crystal  space group  system  theory  remark  average DOS within approximately ±0.4 eV of the Fermi level [states/eV per atom]
TaS2  -  neutral S-on-Ta antisite in a sheet, 36-atom cell  WC  -  0.496
Mo2Sn2S5Se3  Cm, no. 8  -  r2SCAN+rVV10  doubtful: the average over energy may be far from the value at the Fermi level itself, and can even change the other way  0.444
HfZrS3O  Amm2  -  WC  -  0.074
Ti4Pt12Si15Ge  Cm, no. 8  -  PBEsol  -  0.493